First-principles data

Task: estimate the r2SCAN+rVV10 result for C5H8N4O6 [P-1].
Answer: DOS effective mass md* of the conduction band 3.6 m_0, CB effective density of states at 300 K 1.7e+20 per cm³, energy separation to the next conduction band 0.12 eV, mh 6.0 m_0, density of states effective mass of holes 5.2 m_0 and 300 K effective density of valence-band states NV 3e+20 per cm³

Task: estimate the r2SCAN+U result for cobalt yellow (CoK3N6O12).
Answer: DOS effective mass md* of the conduction band 11 m_0, CB effective density of states at 300 K 9.2e+20 per cm³, energy separation to the next conduction band 0.00 eV, mh 14 m_0, density of states effective mass of holes 21 m_0 and 300 K effective density of valence-band states NV 2.5e+21 per cm³

Q: What does r2SCAN+rVV10 give for Cu2MgSiTe3S [Cm]?
A: The DOS effective mass md* of the conduction band is 0.45 m_0, the CB effective density of states at 300 K is 7.6e+18 per cm³, the energy separation to the next conduction band is 0.38 eV, the mh is 0.58 m_0, the density of states effective mass of holes is 0.93 m_0 and the 300 K effective density of valence-band states NV is 2.2e+19 per cm³.

Task: estimate the DFT (r2SCAN) result for O8SrTe3 [C2/c].
Answer: DOS effective mass md* of the conduction band 0.68 m_0, CB effective density of states at 300 K 1.4e+19 per cm³, energy separation to the next conduction band 0.10 eV, mh 1.6 m_0, density of states effective mass of holes 4.4 m_0 and 300 K effective density of valence-band states NV 2.3e+20 per cm³

Q: What does r2SCAN+rVV10 give for BaZnSe2 [Pnma]?
A: The DOS effective mass md* of the conduction band is 0.69 m_0, the CB effective density of states at 300 K is 1.4e+19 per cm³, the energy separation to the next conduction band is 0.10 eV, the mh is 2.3 m_0, the density of states effective mass of holes is 4.7 m_0 and the 300 K effective density of valence-band states NV is 2.5e+20 per cm³.

Q: What does DFT (r2SCAN) give for RbKGa3 [I4/mmm]?
A: The DOS effective mass md* of the conduction band is 0.79 m_0, the CB effective density of states at 300 K is 1.8e+19 per cm³, the energy separation to the next conduction band is 0.65 eV, the mh is 0.96 m_0, the density of states effective mass of holes is 3.3 m_0 and the 300 K effective density of valence-band states NV is 1.5e+20 per cm³.

Task: estimate the DFT (r2SCAN) result for Li4O6ReZn [C2].
Answer: DOS effective mass md* of the conduction band 5.4 m_0, CB effective density of states at 300 K 3.2e+20 per cm³, ΔE to next CB (same spin) 0.21 eV, mh 6.5 m_0, density of states effective mass of holes 13 m_0 and 300 K effective density of valence-band states NV 1.1e+21 per cm³

Task: estimate the DFT (r2SCAN) result for CmAsO3 [P2_1/m].
Answer: DOS effective mass md* of the conduction band 1.9 m_0, CB effective density of states at 300 K 6.8e+19 per cm³, ΔE to next CB (same spin) 0.43 eV, mh 1.8 m_0, density of states effective mass of holes 3.7 m_0 and 300 K effective density of valence-band states NV 1.8e+20 per cm³

Q: What does DFT (r2SCAN) give for O4PbU [C2/c]?
A: The DOS effective mass md* of the conduction band is 48 m_0, the CB effective density of states at 300 K is 8.4e+21 per cm³, the energy separation to the next conduction band is 0.00 eV, the mh is 1.7 m_0, the density of states effective mass of holes is 3.1 m_0 and the 300 K effective density of valence-band states NV is 1.4e+20 per cm³.

Q: What does r2SCAN+U give for Ba3CrHf2O9 [C2/m]?
A: The DOS effective mass md* of the conduction band is 2.6 m_0, the CB effective density of states at 300 K is 1.1e+20 per cm³, the ΔE to next CB (same spin) is 1.49 eV, the mh is 4.9 m_0, the density of states effective mass of holes is 4.5 m_0 and the 300 K effective density of valence-band states NV is 2.4e+20 per cm³.

Task: estimate the r2SCAN+U result for Cs4Ge8O20U [P2_1/c].
Answer: DOS effective mass md* of the conduction band 0.41 m_0, CB effective density of states at 300 K 6.6e+18 per cm³, ΔE to next CB (same spin) 0.41 eV, separation between the spin-up and spin-down conduction band minima 0.02 eV, density of states effective mass of holes 13 m_0 and 300 K effective density of valence-band states NV 1.2e+21 per cm³

Q: What does r2SCAN+rVV10 give for K2PaS3 [C2/m]?
A: The DOS effective mass md* of the conduction band is 9.1 m_0, the CB effective density of states at 300 K is 6.8e+20 per cm³, the ΔE to next CB (same spin) is 0.01 eV, the density of states effective mass of holes is 31 m_0, the 300 K effective density of valence-band states NV is 4.2e+21 per cm³ and the VB1–VB2 splitting in the spin channel of the VBM is 2.34 eV.

Q: What does DFT (r2SCAN) give for tetragonal KN3 [I4/mcm]?
A: The DOS effective mass md* of the conduction band is 1.3 m_0, the CB effective density of states at 300 K is 3.6e+19 per cm³, the energy separation to the next conduction band is 0.12 eV, the mh is 1.9 m_0, the density of states effective mass of holes is 2.5 m_0 and the 300 K effective density of valence-band states NV is 1e+20 per cm³.

Q: What does r2SCAN+rVV10 give for Cl6LiPa [C2/m]?
A: The DOS effective mass md* of the conduction band is 37 m_0, the CB effective density of states at 300 K is 5.7e+21 per cm³, the energy separation to the next conduction band is 0.17 eV, the mh is 3.0 m_0, the hole effective mass parallel to the layers is 2.3 m_0 and the density of states effective mass of holes is 4.9 m_0.

Q: What does DFT (r2SCAN) give for Sr2CaMoO6 [P21/c]?
A: The DOS effective mass md* of the conduction band is 1.7 m_0, the CB effective density of states at 300 K is 5.4e+19 per cm³, the energy separation to the next conduction band is 0.00 eV, the mh is 11 m_0, the density of states effective mass of holes is 19 m_0 and the 300 K effective density of valence-band states NV is 2.1e+21 per cm³.

Q: What does DFT (r2SCAN) give for Rb2VO2F3 [Pnma]?
A: The DOS effective mass md* of the conduction band is 15 m_0, the CB effective density of states at 300 K is 1.4e+21 per cm³, the energy separation to the next conduction band is 0.00 eV, the mh is 6.0 m_0, the density of states effective mass of holes is 6.9 m_0 and the 300 K effective density of valence-band states NV is 4.6e+20 per cm³.

Q: What does DFT (r2SCAN) give for Na2HgO2 [I4/mmm]?
A: The DOS effective mass md* of the conduction band is 2.9 m_0, the CB effective density of states at 300 K is 1.3e+20 per cm³, the energy separation to the next conduction band is 2.20 eV, the mh is 3.1 m_0, the density of states effective mass of holes is 8.4 m_0 and the 300 K effective density of valence-band states NV is 6.1e+20 per cm³.

Q: What does DFT (r2SCAN) give for AgBiO2 [P6_3/mmc]?
A: The DOS effective mass md* of the conduction band is 0.47 m_0, the CB effective density of states at 300 K is 8.2e+18 per cm³, the energy separation to the next conduction band is 0.34 eV, the mh is 1.3 m_0, the density of states effective mass of holes is 2.0 m_0 and the 300 K effective density of valence-band states NV is 7.3e+19 per cm³.

Task: estimate the DFT (r2SCAN) result for BiGd3O7 [Cmcm].
Answer: DOS effective mass md* of the conduction band 0.69 m_0, CB effective density of states at 300 K 1.4e+19 per cm³, ΔE to next CB (same spin) 0.94 eV, mh 2.1 m_0, density of states effective mass of holes 2.7 m_0 and 300 K effective density of valence-band states NV 1.1e+20 per cm³

Task: estimate the r2SCAN+U result for F3Ni [C2].
Answer: DOS effective mass md* of the conduction band 2.8 m_0, CB effective density of states at 300 K 1.2e+20 per cm³, ΔE to next CB (same spin) 0.42 eV, separation between the spin-up and spin-down conduction band minima 2.08 eV, mh 2.6 m_0 and density of states effective mass of holes 2.3 m_0

Task: estimate the r2SCAN+rVV10 result for LiMnPa2Se6 [R3].
Answer: DOS effective mass md* of the conduction band 34 m_0, CB effective density of states at 300 K 5.1e+21 per cm³, ΔE to next CB (same spin) 0.00 eV, density of states effective mass of holes 23 m_0, 300 K effective density of valence-band states NV 2.7e+21 per cm³ and VB1–VB2 splitting in the spin channel of the VBM 0.91 eV

Q: What does r2SCAN+rVV10 give for C17H11NO4 [P-1]?
A: The DOS effective mass md* of the conduction band is 16 m_0, the CB effective density of states at 300 K is 1.6e+21 per cm³, the energy separation to the next conduction band is 0.01 eV, the mh is 5.4 m_0, the density of states effective mass of holes is 8.2 m_0 and the 300 K effective density of valence-band states NV is 5.9e+20 per cm³.

Task: estimate the r2SCAN+U+rVV10 result for CoSnF6·6H2O [P-1].
Answer: DOS effective mass md* of the conduction band 0.57 m_0, CB effective density of states at 300 K 1.1e+19 per cm³, ΔE to next CB (same spin) 0.63 eV, separation between the spin-up and spin-down conduction band minima 0.02 eV, density of states effective mass of holes 13 m_0 and 300 K effective density of valence-band states NV 1.2e+21 per cm³

Task: estimate the DFT (r2SCAN) result for LiO2Pr [P2_1/c].
Answer: DOS effective mass md* of the conduction band 2.3 m_0, CB effective density of states at 300 K 8.6e+19 per cm³, energy separation to the next conduction band 0.32 eV, mh 1.8 m_0, density of states effective mass of holes 2.5 m_0 and 300 K effective density of valence-band states NV 1e+20 per cm³